Relaxed structures from a DFT study of Ni at the Σ5 (001) twist grain boundary in bcc Mo

They can include metastable forms and reference structures, such as a clean host or a free molecule. Learned potentials proposed many of the starting structures, and made any amorphous part.

A periodic cell (Mo163Ni), relaxed in r2SCAN with the first 32 atoms held:
164
Lattice="9.9636 0 0 0 9.9636 0 -1.9842 1.9842 26.1971" pbc="T T T"
Mo 8.542 0.077 0
Mo 5.398 1.915 0
Mo 3.56 5.059 0
Mo 0.416 6.897 0
Mo 2.547 2.244 0.391
Mo 6.412 4.729 0.389
Mo 7.529 7.226 0.391
Mo 1.431 9.711 0.389
Mo 3.637 0.346 1.726
Mo 0.344 1.646 1.73
Mo 8.619 5.328 1.726
Mo 5.326 6.629 1.73
Mo 7.367 2.426 1.924
Mo 4.48 3.487 1.946
Mo 1.596 4.55 1.923
Mo 2.384 7.408 1.924
Mo 9.462 8.469 1.946
Mo 6.578 9.532 1.923
Mo 4.986 2.981 24.251
Mo 1.066 5.079 24.274
Mo 3.925 5.868 24.273
Mo 0.004 7.963 24.251
Mo 6.049 10.062 24.274
Mo -1.057 10.85 24.273
Mo 1.845 2.138 24.471
Mo -1.837 3.827 24.467
Mo 6.827 7.12 24.471
Mo 3.145 8.81 24.467
Mo 6.228 4.914 25.808
Mo -1.239 6.03 25.807
Mo 1.246 9.896 25.808
Mo 3.743 11.012 25.807
Mo 8.491 0.498 3.421
Mo 5.46 1.5 3.417
Mo 2.487 2.457 3.404
Mo 9.467 3.49 3.414
Mo 6.482 4.524 3.398
Mo 3.508 5.48 3.421
Mo 0.477 6.483 3.417
Mo 7.469 7.438 3.404
Mo 4.485 8.471 3.412
Mo 1.501 9.506 3.399
Mo 3.491 0.495 4.952
Mo 0.498 1.511 4.953
Mo 7.473 2.498 4.992
Mo 4.489 3.494 5.004
Mo 1.504 4.489 4.999
Mo 8.475 5.475 4.954
Mo 5.481 6.492 4.951
Mo 2.493 7.479 4.994
Mo 9.472 8.474 5.01
Mo 6.485 9.472 5.002
Mo 6.481 4.495 6.547
Mo 4.494 8.479 6.547
Mo 1.499 9.479 6.549
Mo 8.48 0.5 6.567
Mo 5.485 1.505 6.558
Mo 2.498 2.499 6.558
Mo -0.488 3.494 6.555
Mo 3.497 5.487 6.568
Mo 0.503 6.487 6.557
Mo 7.481 7.483 6.561
Mo 0.506 1.507 8.113
Mo 7.485 2.5 8.12
Mo 8.47 5.489 8.116
Mo 5.488 6.488 8.108
Mo 2.508 7.484 8.127
Mo 3.49 10.477 8.116
Mo 4.495 3.492 8.161
Mo 1.503 4.503 8.166
Mo -0.483 8.468 8.173
Mo 6.486 9.486 8.169
Mo 5.488 1.508 9.69
Mo 2.516 2.552 9.721
Mo -0.462 3.494 9.695
Mo 6.462 4.492 9.687
Mo 3.49 5.444 9.728
Mo 0.517 6.477 9.685
Mo 7.507 7.526 9.712
Mo 4.519 8.479 9.681
Mo 1.489 9.486 9.688
Mo 8.474 10.429 9.717
Mo 0.55 1.547 11.176
Mo 7.597 2.567 11.181
Mo 8.368 5.401 11.182
Mo 5.481 6.487 11.161
Mo 2.651 7.551 11.217
Mo 3.377 10.424 11.193
Mo 4.646 3.377 11.397
Mo 1.359 4.721 11.426
Mo -0.26 8.287 11.405
Mo 6.272 9.65 11.404
Ni 3.604 5.354 12.542
Mo 2.496 2.867 12.746
Mo 7.436 7.746 12.674
Mo 8.539 10.196 12.668
Mo -0.395 3.05 13.102
Mo 4.609 7.944 13.126
Mo 6.267 4.978 13.159
Mo 1.362 9.965 13.164
Mo 6.74 2.044 13.465
Mo -0.797 5.918 13.481
Mo 1.792 6.977 13.462
Mo 4.22 10.908 13.477
Mo 4.857 3.093 14.847
Mo -0.115 8.076 14.823
Mo 6.118 9.812 14.807
Mo 1.083 4.849 14.85
Mo 3.979 5.987 14.935
Mo 1.93 1.883 15.003
Mo 7.946 3.974 15.005
Mo 6.909 6.869 15.01
Mo 2.98 8.939 14.992
Mo -0.948 11.038 15.014
Mo 6.932 1.976 16.486
Mo -0.017 2.994 16.498
Mo 2.978 3.965 16.476
Mo 5.955 4.957 16.489
Mo -0.974 5.964 16.494
Mo 1.967 6.946 16.487
Mo 4.956 7.951 16.465
Mo 7.964 8.947 16.487
Mo 0.997 9.928 16.495
Mo 4.015 10.939 16.49
Mo 4.965 2.976 18.038
Mo 0.996 4.965 18.049
Mo -0.014 7.956 18.033
Mo 5.983 9.945 18.033
Mo 1.986 1.972 18.083
Mo 7.96 3.97 18.083
Mo 3.975 5.962 18.062
Mo 6.963 6.954 18.08
Mo 2.986 8.946 18.077
Mo -1.001 10.945 18.075
Mo 6.968 1.98 19.631
Mo -0.006 2.977 19.642
Mo 2.985 3.968 19.633
Mo 5.976 4.967 19.644
Mo -1.002 5.967 19.641
Mo 1.988 6.963 19.633
Mo 4.979 7.96 19.631
Mo 7.968 8.953 19.632
Mo 0.999 9.947 19.645
Mo 3.984 10.946 19.639
Mo 1.983 1.983 21.244
Mo 4.98 2.978 21.19
Mo 7.98 3.971 21.245
Mo 0.995 4.976 21.2
Mo 3.983 5.964 21.201
Mo 6.963 6.965 21.243
Mo -0.001 7.959 21.189
Mo 2.998 8.953 21.242
Mo 5.976 9.955 21.195
Mo -0.999 10.945 21.203
Mo 6.973 2.003 22.774
Mo 0.001 2.979 22.785
Mo 2.994 3.955 22.779
Mo 6.017 4.977 22.796
Mo -1.033 5.963 22.793
Mo 1.992 6.985 22.776
Mo 4.983 7.961 22.78
Mo 7.976 8.937 22.779
Mo 1.037 9.958 22.795
Mo 3.951 10.945 22.793

A periodic cell (Mo163Ni), relaxed in r2SCAN with the first 32 atoms held:
164
Lattice="9.9636 0 0 0 9.9636 0 -1.9842 1.9842 26.1971" pbc="T T T"
Mo 8.542 0.077 0
Mo 5.398 1.915 0
Mo 3.56 5.059 0
Mo 0.416 6.897 0
Mo 2.547 2.244 0.391
Mo 6.412 4.729 0.389
Mo 7.529 7.226 0.391
Mo 1.431 9.711 0.389
Mo 3.637 0.346 1.726
Mo 0.344 1.646 1.73
Mo 8.619 5.328 1.726
Mo 5.326 6.629 1.73
Mo 7.367 2.426 1.924
Mo 4.48 3.487 1.946
Mo 1.596 4.55 1.923
Mo 2.384 7.408 1.924
Mo 9.462 8.469 1.946
Mo 6.578 9.532 1.923
Mo 4.986 2.981 24.251
Mo 1.066 5.079 24.274
Mo 3.925 5.868 24.273
Mo 0.004 7.963 24.251
Mo 6.049 10.062 24.274
Mo -1.057 10.85 24.273
Mo 1.845 2.138 24.471
Mo -1.837 3.827 24.467
Mo 6.827 7.12 24.471
Mo 3.145 8.81 24.467
Mo 6.228 4.914 25.808
Mo -1.239 6.03 25.807
Mo 1.246 9.896 25.808
Mo 3.743 11.012 25.807
Mo 8.484 0.491 3.423
Mo 5.454 1.493 3.416
Mo 2.48 2.45 3.403
Mo 9.459 3.483 3.413
Mo 6.475 4.518 3.4
Mo 3.503 5.473 3.422
Mo 0.472 6.476 3.417
Mo 7.461 7.433 3.403
Mo 4.477 8.465 3.415
Mo 1.495 9.501 3.398
Mo 3.48 0.481 4.955
Mo 0.488 1.499 4.951
Mo 7.461 2.484 4.993
Mo 4.476 3.478 5.006
Mo 1.493 4.475 4.996
Mo 8.464 5.463 4.952
Mo 5.47 6.48 4.954
Mo 2.481 7.465 4.993
Mo 9.459 8.46 5.009
Mo 6.473 9.458 5.002
Mo 6.464 4.479 6.55
Mo 1.482 9.459 6.543
Mo 5.468 1.484 6.557
Mo 2.481 2.48 6.561
Mo 9.458 3.477 6.552
Mo 3.48 5.466 6.566
Mo 0.485 6.466 6.559
Mo 7.461 7.465 6.559
Mo 4.476 8.458 6.555
Mo 8.461 10.446 6.568
Mo 0.483 1.483 8.11
Mo 7.468 2.48 8.121
Mo 8.453 5.47 8.113
Mo 5.466 6.463 8.114
Mo 2.484 7.456 8.123
Mo 3.467 10.448 8.121
Mo 4.473 3.464 8.168
Mo 1.482 4.476 8.159
Mo -0.509 8.446 8.171
Mo 6.46 9.462 8.171
Mo 5.46 1.492 9.684
Mo 2.487 2.522 9.727
Mo -0.483 3.477 9.693
Mo 6.44 4.474 9.689
Mo 3.463 5.415 9.724
Mo 0.49 6.462 9.69
Mo 7.466 7.502 9.714
Mo 4.49 8.446 9.696
Mo 1.459 9.455 9.678
Mo 8.434 10.406 9.715
Mo 0.496 1.483 11.163
Mo 7.571 2.564 11.178
Mo 8.346 5.4 11.183
Mo 5.431 6.418 11.181
Mo 2.598 7.505 11.19
Mo 3.325 10.378 11.221
Mo 4.617 3.244 11.422
Mo 1.341 4.59 11.396
Mo -0.299 8.284 11.399
Mo 6.245 9.641 11.406
Ni 2.37 2.617 12.548
Mo 7.404 7.731 12.671
Mo 8.506 10.187 12.68
Mo 3.488 5.102 12.75
Mo -0.308 3.009 13.138
Mo 6.397 4.902 13.089
Mo 1.37 9.986 13.132
Mo 4.618 7.971 13.159
Mo 6.778 2.051 13.479
Mo -0.75 5.926 13.468
Mo 1.765 7.022 13.472
Mo 4.191 10.958 13.464
Mo 1.134 4.866 14.841
Mo -0.13 8.115 14.814
Mo 6.1 9.851 14.82
Mo 2.005 1.976 14.935
Mo 4.899 3.119 14.852
Mo 8.002 3.993 15.011
Mo 4.058 6.084 15
Mo 6.933 6.889 15.016
Mo 3.006 8.991 14.992
Mo -0.924 11.058 15.011
Mo 6.959 1.999 16.489
Mo 0.031 3.007 16.482
Mo 3.008 3.997 16.477
Mo 6.002 4.97 16.503
Mo -0.946 5.988 16.49
Mo 1.971 6.987 16.485
Mo 4.988 8 16.49
Mo 7.985 8.98 16.487
Mo 1.029 9.975 16.471
Mo 4.019 10.981 16.491
Mo 4.988 2.999 18.046
Mo 1.019 4.988 18.04
Mo 0.001 7.983 18.03
Mo 5.999 9.971 18.036
Mo 2.012 1.998 18.069
Mo 7.989 3.989 18.086
Mo 4.001 5.988 18.075
Mo 6.989 6.979 18.082
Mo 2.999 8.977 18.077
Mo -0.975 10.97 18.073
Mo 6.985 1.996 19.633
Mo 0.013 2.993 19.638
Mo 3.002 3.986 19.633
Mo 5.996 4.983 19.648
Mo -0.984 5.984 19.64
Mo 2 6.981 19.63
Mo 4.991 7.977 19.639
Mo 7.982 8.966 19.631
Mo 1.01 9.964 19.637
Mo 3.996 10.963 19.642
Mo 1.993 1.994 21.241
Mo 4.992 2.99 21.192
Mo 7.992 3.981 21.246
Mo 1.007 4.988 21.196
Mo 3.995 5.974 21.203
Mo 6.976 6.976 21.243
Mo 0.011 7.974 21.188
Mo 3.01 8.964 21.243
Mo 5.988 9.969 21.196
Mo -0.986 10.956 21.202
Mo 6.979 2.009 22.775
Mo 0.008 2.986 22.783
Mo 3 3.962 22.778
Mo 6.024 4.984 22.798
Mo -1.026 5.97 22.792
Mo 1.997 6.991 22.774
Mo 4.988 7.968 22.782
Mo 7.982 8.943 22.778
Mo 1.042 9.965 22.794
Mo 3.955 10.952 22.794

A periodic cell (Mo163Ni), relaxed in r2SCAN with the first 32 atoms held:
164
Lattice="9.9636 0 0 0 9.9636 0 -1.9842 1.9842 26.1971" pbc="T T T"
Mo 8.542 0.077 0
Mo 5.398 1.915 0
Mo 3.56 5.059 0
Mo 0.416 6.897 0
Mo 2.547 2.244 0.391
Mo 6.412 4.729 0.389
Mo 7.529 7.226 0.391
Mo 1.431 9.711 0.389
Mo 3.637 0.346 1.726
Mo 0.344 1.646 1.73
Mo 8.619 5.328 1.726
Mo 5.326 6.629 1.73
Mo 7.367 2.426 1.924
Mo 4.48 3.487 1.946
Mo 1.596 4.55 1.923
Mo 2.384 7.408 1.924
Mo 9.462 8.469 1.946
Mo 6.578 9.532 1.923
Mo 4.986 2.981 24.251
Mo 1.066 5.079 24.274
Mo 3.925 5.868 24.273
Mo 0.004 7.963 24.251
Mo 6.049 10.062 24.274
Mo -1.057 10.85 24.273
Mo 1.845 2.138 24.471
Mo -1.837 3.827 24.467
Mo 6.827 7.12 24.471
Mo 3.145 8.81 24.467
Mo 6.228 4.914 25.808
Mo -1.239 6.03 25.807
Mo 1.246 9.896 25.808
Mo 3.743 11.012 25.807
Mo 8.484 0.489 3.423
Mo 5.454 1.492 3.417
Mo 2.482 2.447 3.404
Mo 9.461 3.481 3.412
Mo 6.475 4.516 3.401
Mo 3.503 5.472 3.42
Mo 0.473 6.474 3.416
Mo 7.462 7.43 3.404
Mo 4.478 8.464 3.415
Mo 1.494 9.497 3.401
Mo 0.487 1.496 4.95
Mo 8.464 5.461 4.949
Mo 5.47 6.477 4.948
Mo 3.481 0.479 4.955
Mo 7.461 2.479 4.99
Mo 4.478 3.475 5.006
Mo 1.492 4.471 4.993
Mo 2.481 7.461 5
Mo 9.46 8.458 5.005
Mo 6.472 9.455 5.002
Mo 9.46 3.475 6.549
Mo 6.462 4.473 6.548
Mo 1.484 9.454 6.549
Mo 5.467 1.478 6.559
Mo 2.482 2.475 6.563
Mo 3.481 5.458 6.561
Mo 0.486 6.463 6.552
Mo 7.463 7.461 6.563
Mo 4.477 8.453 6.556
Mo 8.463 10.444 6.569
Mo 0.482 1.483 8.095
Mo 7.464 2.473 8.108
Mo 8.443 5.463 8.098
Mo 5.461 6.463 8.099
Mo 2.488 7.447 8.144
Mo 3.469 10.433 8.129
Mo 4.476 3.448 8.159
Mo 1.481 4.471 8.153
Mo -0.504 8.445 8.166
Mo 6.466 9.458 8.166
Mo 5.449 1.469 9.685
Mo 2.493 2.48 9.735
Mo -0.486 3.475 9.683
Mo 6.441 4.474 9.681
Mo 3.451 5.395 9.706
Mo 0.477 6.465 9.661
Mo 7.473 7.508 9.731
Mo 4.475 8.443 9.691
Mo 1.468 9.42 9.678
Mo 8.446 10.39 9.73
Ni 2.56 7.414 11.046
Mo 0.487 1.49 11.138
Mo 5.426 6.466 11.137
Mo 7.563 2.546 11.16
Mo 8.34 5.407 11.174
Mo 3.29 10.235 11.251
Mo 4.66 3.287 11.399
Mo 1.31 4.704 11.373
Mo -0.18 8.28 11.418
Mo 6.225 9.628 11.396
Mo 7.462 7.736 12.639
Mo 2.418 2.782 12.664
Mo 3.532 5.252 12.656
Mo 8.485 10.193 12.667
Mo -0.385 3.027 13.105
Mo 6.378 4.973 13.12
Mo 4.774 7.922 13.237
Mo 1.218 10.101 13.303
Mo 1.846 7.144 13.386
Mo 6.752 2.075 13.476
Mo -0.715 5.943 13.459
Mo 4.194 10.945 13.463
Mo 4.859 3.146 14.821
Mo 1.172 4.914 14.782
Mo -0.07 8.098 14.808
Mo 6.103 9.85 14.802
Mo 1.956 1.958 15.034
Mo 7.998 4.011 15.013
Mo 4.061 6.083 15.012
Mo 6.969 6.904 15.009
Mo 3.006 9 14.955
Mo -0.945 11.062 15.021
Mo 6.956 2.01 16.489
Mo 0.006 3.028 16.501
Mo 3.006 4.014 16.493
Mo 6.009 4.984 16.5
Mo -0.937 5.998 16.493
Mo 1.984 7.003 16.47
Mo 4.994 8.004 16.5
Mo 7.99 8.983 16.479
Mo 1.018 9.968 16.516
Mo 4.035 10.976 16.495
Mo 4.986 3.004 18.035
Mo 1.02 4.999 18.034
Mo 0.006 7.989 18.035
Mo 6.004 9.973 18.035
Mo 2.006 2.003 18.09
Mo 7.985 3.996 18.088
Mo 4.001 5.997 18.077
Mo 6.991 6.983 18.08
Mo 3.005 8.981 18.071
Mo -0.98 10.973 18.078
Mo 6.982 2.002 19.635
Mo 0.011 3.001 19.642
Mo 3.002 3.993 19.638
Mo 5.995 4.99 19.647
Mo -0.981 5.989 19.642
Mo 2.004 6.988 19.629
Mo 4.995 7.982 19.643
Mo 7.985 8.972 19.633
Mo 3.997 10.969 19.64
Mo 1.013 9.97 19.653
Mo 1.994 1.998 21.246
Mo 4.993 2.995 21.19
Mo 7.992 3.987 21.247
Mo 1.008 4.992 21.196
Mo 3.995 5.979 21.204
Mo 6.976 6.979 21.242
Mo 0.01 7.976 21.191
Mo 3.01 8.967 21.244
Mo 5.989 9.972 21.196
Mo -0.987 10.96 21.204
Mo 6.979 2.011 22.778
Mo 0.008 2.989 22.785
Mo 3 3.963 22.781
Mo 6.023 4.986 22.797
Mo -1.026 5.972 22.794
Mo 1.997 6.992 22.775
Mo 4.989 7.971 22.785
Mo 7.982 8.945 22.78
Mo 1.043 9.967 22.799
Mo 3.957 10.954 22.793

A periodic cell (Mo163Ni), relaxed in r2SCAN with the first 32 atoms held:
164
Lattice="9.9636 0 0 0 9.9636 0 -1.9842 1.9842 26.1971" pbc="T T T"
Mo 8.542 0.077 0
Mo 5.398 1.915 0
Mo 3.56 5.059 0
Mo 0.416 6.897 0
Mo 2.547 2.244 0.391
Mo 6.412 4.729 0.389
Mo 7.529 7.226 0.391
Mo 1.431 9.711 0.389
Mo 3.637 0.346 1.726
Mo 0.344 1.646 1.73
Mo 8.619 5.328 1.726
Mo 5.326 6.629 1.73
Mo 7.367 2.426 1.924
Mo 4.48 3.487 1.946
Mo 1.596 4.55 1.923
Mo 2.384 7.408 1.924
Mo 9.462 8.469 1.946
Mo 6.578 9.532 1.923
Mo 4.986 2.981 24.251
Mo 1.066 5.079 24.274
Mo 3.925 5.868 24.273
Mo 0.004 7.963 24.251
Mo 6.049 10.062 24.274
Mo -1.057 10.85 24.273
Mo 1.845 2.138 24.471
Mo -1.837 3.827 24.467
Mo 6.827 7.12 24.471
Mo 3.145 8.81 24.467
Mo 6.228 4.914 25.808
Mo -1.239 6.03 25.807
Mo 1.246 9.896 25.808
Mo 3.743 11.012 25.807
Mo 8.491 0.5 3.423
Mo 5.46 1.501 3.416
Mo 2.487 2.458 3.401
Mo 9.467 3.492 3.414
Mo 6.481 4.527 3.398
Mo 3.508 5.482 3.423
Mo 0.48 6.484 3.418
Mo 7.47 7.441 3.405
Mo 4.485 8.474 3.414
Mo 1.502 9.507 3.401
Mo 0.501 1.513 4.947
Mo 5.482 6.495 4.949
Mo 3.493 0.498 4.961
Mo 7.474 2.498 4.989
Mo 4.491 3.497 5.001
Mo 1.504 4.493 4.999
Mo 8.475 5.478 4.95
Mo 2.493 7.482 4.994
Mo 9.474 8.476 5.01
Mo 6.486 9.472 4.998
Mo 6.481 4.497 6.544
Mo 8.48 0.504 6.57
Mo 5.484 1.507 6.551
Mo 2.498 2.507 6.552
Mo -0.486 3.499 6.553
Mo 3.497 5.49 6.57
Mo 0.505 6.493 6.559
Mo 7.479 7.485 6.561
Mo 4.492 8.481 6.554
Mo 1.499 9.483 6.551
Mo 0.513 1.506 8.099
Mo 7.496 2.505 8.105
Mo 8.475 5.497 8.102
Mo 5.49 6.487 8.095
Mo 2.507 7.499 8.135
Mo 3.489 10.484 8.138
Mo 4.498 3.495 8.155
Mo 1.502 4.519 8.158
Mo -0.487 8.472 8.168
Mo 6.482 9.484 8.164
Mo 5.501 1.506 9.664
Mo 2.526 2.571 9.702
Mo -0.462 3.493 9.688
Mo 6.466 4.493 9.677
Mo 3.486 5.487 9.735
Mo 0.529 6.501 9.687
Mo 7.495 7.54 9.725
Mo 4.512 8.512 9.689
Mo 1.503 9.488 9.686
Mo 8.468 10.422 9.734
Ni 3.417 10.516 11.05
Mo 0.555 1.501 11.137
Mo 5.493 6.476 11.138
Mo 7.599 2.56 11.172
Mo 8.379 5.42 11.162
Mo 2.682 7.686 11.244
Mo 4.662 3.268 11.367
Mo 1.323 4.679 11.399
Mo -0.251 8.308 11.392
Mo 6.168 9.647 11.417
Mo 8.481 10.198 12.644
Mo 2.445 2.715 12.658
Mo 3.561 5.187 12.669
Mo 7.459 7.737 12.67
Mo -0.4 3 13.116
Mo 6.375 4.936 13.1
Mo 1.204 10.008 13.243
Mo 4.759 7.837 13.292
Mo 4.139 10.791 13.388
Mo 6.698 2.028 13.458
Mo -0.764 5.893 13.48
Mo 1.789 6.99 13.461
Mo 4.811 3.053 14.786
Mo 1.129 4.817 14.818
Mo -0.121 8.081 14.806
Mo 6.054 9.83 14.803
Mo 1.922 1.881 15.013
Mo 7.951 3.958 15.015
Mo 4.032 6.011 15.032
Mo 6.928 6.865 15.021
Mo 2.979 8.933 14.956
Mo -0.985 11.026 15.011
Mo 6.921 1.968 16.489
Mo -0.025 2.982 16.496
Mo 2.979 3.951 16.494
Mo 5.978 4.938 16.507
Mo -0.971 5.956 16.494
Mo 1.95 6.953 16.49
Mo 4.966 7.963 16.511
Mo 7.957 8.945 16.48
Mo 0.99 9.926 16.506
Mo 4.001 10.927 16.474
Mo 4.963 2.966 18.031
Mo 0.998 4.962 18.038
Mo -0.021 7.956 18.032
Mo 5.978 9.941 18.038
Mo 1.986 1.964 18.085
Mo 7.963 3.965 18.089
Mo 3.981 5.958 18.082
Mo 6.967 6.952 18.085
Mo 2.98 8.943 18.072
Mo -1.004 10.942 18.073
Mo 6.964 1.975 19.634
Mo -0.007 2.971 19.641
Mo 2.983 3.962 19.638
Mo 5.977 4.96 19.649
Mo -1 5.962 19.644
Mo 1.985 6.959 19.632
Mo 4.975 7.954 19.647
Mo 7.964 8.948 19.633
Mo 0.994 9.942 19.65
Mo 3.978 10.939 19.637
Mo 1.981 1.979 21.245
Mo 4.978 2.974 21.189
Mo 7.979 3.968 21.247
Mo 0.994 4.971 21.198
Mo 3.981 5.959 21.205
Mo 6.963 6.962 21.244
Mo -0.004 7.957 21.19
Mo 2.997 8.95 21.244
Mo 5.975 9.954 21.198
Mo -1 10.942 21.203
Mo 6.972 2.002 22.777
Mo 0.001 2.977 22.784
Mo 2.993 3.953 22.782
Mo 6.018 4.974 22.798
Mo -1.032 5.962 22.797
Mo 1.99 6.983 22.775
Mo 4.982 7.959 22.785
Mo 7.974 8.935 22.781
Mo 1.035 9.956 22.797
Mo 3.949 10.943 22.793

A periodic cell (Mo163Ni), relaxed in r2SCAN with the first 32 atoms held:
164
Lattice="9.9636 0 0 0 9.9636 0 -1.9842 1.9842 26.1971" pbc="T T T"
Mo 8.542 0.077 0
Mo 5.398 1.915 0
Mo 3.56 5.059 0
Mo 0.416 6.897 0
Mo 2.547 2.244 0.391
Mo 6.412 4.729 0.389
Mo 7.529 7.226 0.391
Mo 1.431 9.711 0.389
Mo 3.637 0.346 1.726
Mo 0.344 1.646 1.73
Mo 8.619 5.328 1.726
Mo 5.326 6.629 1.73
Mo 7.367 2.426 1.924
Mo 4.48 3.487 1.946
Mo 1.596 4.55 1.923
Mo 2.384 7.408 1.924
Mo 9.462 8.469 1.946
Mo 6.578 9.532 1.923
Mo 4.986 2.981 24.251
Mo 1.066 5.079 24.274
Mo 3.925 5.868 24.273
Mo 0.004 7.963 24.251
Mo 6.049 10.062 24.274
Mo -1.057 10.85 24.273
Mo 1.845 2.138 24.471
Mo -1.837 3.827 24.467
Mo 6.827 7.12 24.471
Mo 3.145 8.81 24.467
Mo 6.228 4.914 25.808
Mo -1.239 6.03 25.807
Mo 1.246 9.896 25.808
Mo 3.743 11.012 25.807
Mo 8.487 0.495 3.427
Mo 5.457 1.496 3.417
Mo 2.483 2.451 3.408
Mo 9.463 3.485 3.417
Mo 6.478 4.519 3.402
Mo 3.505 5.474 3.422
Mo 0.475 6.479 3.415
Mo 7.465 7.435 3.403
Mo 4.481 8.469 3.415
Mo 1.496 9.504 3.402
Mo 8.467 5.467 4.95
Mo 5.474 6.485 4.948
Mo 3.482 0.488 4.955
Mo 0.492 1.503 4.974
Mo 7.471 2.487 4.995
Mo 4.483 3.483 5.01
Mo 1.498 4.479 5.002
Mo 2.485 7.473 4.99
Mo 9.463 8.468 5.009
Mo 6.478 9.464 5.003
Mo 6.473 4.481 6.548
Mo 0.492 6.474 6.539
Mo 5.474 1.493 6.558
Mo 2.486 2.489 6.577
Mo -0.493 3.481 6.559
Mo 3.489 5.468 6.566
Mo 7.467 7.475 6.558
Mo 4.482 8.469 6.554
Mo 1.484 9.47 6.552
Mo 8.472 10.453 6.585
Mo 7.492 2.483 8.128
Mo 8.45 5.476 8.098
Mo 5.476 6.473 8.095
Mo 2.504 7.469 8.104
Mo 3.46 10.463 8.121
Mo 0.493 1.491 8.175
Mo 4.496 3.475 8.165
Mo 1.493 4.487 8.172
Mo -0.502 8.456 8.174
Mo 6.46 9.468 8.162
Mo 0.496 6.473 9.613
Mo 5.478 1.491 9.673
Mo -0.453 3.486 9.693
Mo 6.462 4.464 9.683
Mo 3.479 5.43 9.722
Mo 7.476 7.513 9.718
Mo 4.495 8.48 9.69
Mo 1.447 9.457 9.684
Mo 2.52 2.551 9.76
Mo 8.434 10.39 9.766
Ni 0.499 1.484 11.047
Mo 5.479 6.471 11.137
Mo 7.672 2.543 11.172
Mo 8.352 5.388 11.177
Mo 2.603 7.553 11.174
Mo 3.281 10.399 11.174
Mo 4.732 3.265 11.42
Mo 6.224 9.677 11.422
Mo 1.2 4.817 11.462
Mo -0.207 8.132 11.46
Mo 2.339 2.771 12.559
Mo 8.614 10.175 12.563
Mo 3.547 5.18 12.656
Mo 7.414 7.764 12.654
Mo -0.274 2.953 13.182
Mo 6.298 4.997 13.19
Mo 4.67 7.945 13.189
Mo 1.268 9.995 13.19
Mo 6.794 2.008 13.439
Mo 4.169 10.938 13.439
Mo -0.803 5.926 13.485
Mo 1.807 7.019 13.483
Mo 4.876 3.09 14.812
Mo 1.118 4.84 14.801
Mo -0.115 8.1 14.805
Mo 6.087 9.85 14.808
Mo 1.954 1.923 14.979
Mo 7.977 3.968 14.974
Mo 4.034 6.049 15.015
Mo 6.932 6.89 15.015
Mo 2.99 8.976 14.973
Mo -0.954 11.018 14.98
Mo 6.949 1.981 16.478
Mo -0.007 2.993 16.484
Mo 2.992 3.977 16.481
Mo 5.987 4.954 16.497
Mo -0.96 5.968 16.494
Mo 1.963 6.973 16.489
Mo 4.979 7.986 16.492
Mo 7.974 8.962 16.481
Mo 1.008 9.947 16.489
Mo 4.017 10.959 16.482
Mo 4.977 2.984 18.032
Mo 1.009 4.974 18.031
Mo -0.008 7.968 18.028
Mo 5.988 9.958 18.035
Mo 1.995 1.983 18.071
Mo 7.975 3.977 18.073
Mo 3.993 5.973 18.073
Mo 6.976 6.965 18.08
Mo 2.991 8.96 18.073
Mo -0.99 10.955 18.064
Mo 6.975 1.986 19.63
Mo 0.003 2.982 19.636
Mo 2.992 3.975 19.631
Mo 5.987 4.972 19.646
Mo -0.992 5.971 19.64
Mo 1.992 6.97 19.631
Mo 4.983 7.966 19.639
Mo 7.974 8.957 19.631
Mo 1.003 9.955 19.643
Mo 3.989 10.955 19.638
Mo 1.987 1.987 21.24
Mo 4.986 2.982 21.188
Mo 7.985 3.975 21.241
Mo 1 4.979 21.193
Mo 3.988 5.968 21.201
Mo 6.97 6.969 21.241
Mo 0.004 7.965 21.186
Mo 3.004 8.957 21.241
Mo 5.982 9.962 21.195
Mo -0.993 10.949 21.199
Mo 6.976 2.005 22.775
Mo 0.004 2.981 22.781
Mo 2.997 3.958 22.779
Mo 6.021 4.979 22.796
Mo -1.028 5.965 22.793
Mo 1.993 6.987 22.775
Mo 4.986 7.964 22.783
Mo 7.979 8.939 22.779
Mo 1.039 9.961 22.796
Mo 3.953 10.948 22.793
